Computed values

Q: What does r²SCAN give for the (001) surface plane of La3Ni3Si7 [Amm2, #38] (Ni-terminated, with 2 Si beneath)?
A: The WF is 4.54 eV.

Task: estimate the r²SCAN result for the (113) surface plane of Ti3Ta3Si4 [Amm2, #38] (Ta-terminated, with Ti beneath).
Answer: WF 4.04 eV

Task: estimate the r²SCAN result for the (021) surface of Nb7B6C3 [Cmmm] (ending in Nb over C).
Answer: WF 3.81 eV

Q: What does r²SCAN give for the (110) surface of Rb [Im-3m] (ending in Rb over Rb)?
A: The WF is 2.24 eV.
As measured, Rb (Im-3m) has a work function of 2.12 eV.

Task: estimate the r²SCAN+rVV10 result for the (131) surface plane of Y6Se5 [C2/m, #12] (Y6Se5-terminated, with Y6Se5 beneath).
Answer: WF 2.83 eV

Q: What does r²SCAN give for the (001) surface of HfZr3N [Pmn21] (ending in HfZr3 over N)?
A: The WF is 4.31 eV.

Task: estimate the r²SCAN result for the (101) surface plane of Zr8N5 [P-4m2, #115] (terminated by 2 Zr, with Zr2N2 beneath).
Answer: WF 3.02 eV

Q: What does r²SCAN give for the (100) surface plane of L12 Zr3Al (ZrAl-terminated, with 2 Zr beneath)?
A: The WF is 3.42 eV.

Task: estimate the r²SCAN result for the (011) surface plane of Sc5AsS4 [Immm, #71] (Sc-terminated, with As beneath).
Answer: WF 3.15 eV

Task: estimate the r²SCAN result for the (100) surface of Ti4O3N [Pm-3m] (ending in Ti2O2 over Ti2ON).
Answer: WF 1.92 eV

Q: What does r²SCAN give for the (011) surface of SrCu2Ga5 [Immm] (ending in half a plane of Sr over Ga)?
A: The WF is 2.82 eV.

Q: What does r²SCAN give for the (0001) surface plane of HoMgIn [P-62m, #189] (Ho3In-terminated, with Mg3In2 beneath)?
A: The WF is 3.59 eV.

Q: What does r²SCAN give for the (130) surface plane of Hf3GaN [Cmcm, #63] (Ga-terminated, with Hf beneath)?
A: The WF is 3.98 eV.

Q: What does r²SCAN give for the (111) surface plane of B1 yttrium monosulfide (S-terminated, with Y beneath)?
A: The WF is 5.18 eV.

Q: What does r²SCAN give for the (100) surface plane of CoPd3 [P4/mmm, #123] (terminated by 2 Pd, with CoPd beneath)?
A: The WF is 4.52 eV.

Task: estimate the r²SCAN+rVV10 result for the (001) surface plane of Ba4AuGa [P4/mmm, #123] (Ba-terminated, with Ga beneath).
Answer: WF 2.44 eV

Q: What does r²SCAN give for the (001) surface of NiCu3 [Pmmm] (ending in Cu over Ni)?
A: The WF is 4.66 eV.

Q: What does r²SCAN give for the (001) surface of La4PtAu3 [Pmm2] (ending in La over Au)?
A: The WF is 2.74 eV.

Task: estimate the r²SCAN result for the (110) surface plane of η-carbide Nb3Cr3C (terminated by 2 Nb, with CrC beneath).
Answer: WF 3.81 eV

Task: estimate the r²SCAN result for the (110) surface plane of Th6Mg23 [Fm-3m, #225] (terminated by a half-occupied layer of Mg, with 2 Mg beneath).
Answer: WF 3.22 eV

Q: What does r²SCAN give for the (10-11) surface of BaLaZn2Ge2 [P-3m1] (ending in half a plane of La over Zn)?
A: The WF is 2.84 eV.

Task: estimate the r²SCAN result for the (111) surface of TaFeCoGa [F-43m] (ending in half a plane of Fe over Ta).
Answer: WF 4.05 eV

Q: What does r²SCAN give for the (001) surface plane of YSi3 [I4/mmm, #139] (terminated by 2 Y, with Y beneath)?
A: The WF is 2.90 eV.

Q: What does r²SCAN give for the (100) surface of HfRh4Zn2Si [P4/mmm] (ending in HfRh2Zn over Rh2ZnSi)?
A: The WF is 4.48 eV.

Q: What does r²SCAN give for the (33-1) surface of Hf2S3 [Cc] (ending in Hf2S3 over Hf2S3)?
A: The WF is 4.38 eV.

Q: What does r²SCAN give for the (10-10) surface of Ti2ZnN [P63/mmc] (ending in half a plane of N over Ti2Zn)?
A: The WF is 4.21 eV.

Task: estimate the r²SCAN result for the (10-12) surface plane of MgRhTeO6 [P-31c, #163] (terminated by 2 O, with 2 O and RhTe beneath).
Answer: WF 6.23 eV

Task: estimate the r²SCAN result for the (10-10) surface plane of La3FeAl3Ge2 [P-62m, #189] (La-terminated, with Ge beneath).
Answer: WF 2.53 eV

Q: What does r²SCAN give for the (110) surface of ScGa2 [Cmmm] (ending in half a plane of Ga over Ga and Sc)?
A: The WF is 4.33 eV.

Q: What does r²SCAN give for the (001) surface plane of Sc2Mg2AgAu2Zn [P-4m2, #115] (ScMg-terminated, with AgAu beneath)?
A: The WF is 3.33 eV.

Q: What does r²SCAN+rVV10 give for the (10-11) surface plane of La3MgBi5 [P6_3/mcm, #193] (terminated by a half-occupied layer of LaBi, with Bi beneath)?
A: The WF is 3.90 eV.

Q: What does r²SCAN give for the (110) surface plane of ZrNi4As2 [P4_2/mnm, #136] (terminated by 2 Ni, with Ni2As beneath)?
A: The WF is 4.42 eV.